We ran r²SCAN on Si: the Si(001) surface with 1 N and 1 H added, and 3 Si removed, structure d03ab0 and found that its relative energy (starting structure = 0) is -1.62 eV. We ran PBEsol on HfO2: monoclinic HfO2 with 2 Al added, and 2 Hf and 1 O removed, structure 2529c3 and found that its relative energy (starting structure = 0) is -0.68 eV.